| crystal | space group | case | method | result |
|---|---|---|---|---|
| Mg3Pd3Ga2 | Cmcm | (001) surface, 13.1 Å film | PBEsol | specific surface energy 1.2 J/m² |
| MgZr6Al | P4/mmm | - | BEEF-vdW | DOS within ~0.4 eV of E$_{F}$ 0.982 states/eV per atom |